Calculated properties

compound, symmetry, functional, remark, result
Au5Cu, P-62m, r2SCAN+D4, -, electronic DOS in a window of about ±0.2 eV centered on the Fermi energy 0.290 states/eV per atom
MgZnO2, Pmmn, DFT-PBEsol, without LO-TO splitting, maximum zone-center phonon frequency (no LO-TO splitting) 527 cm^-1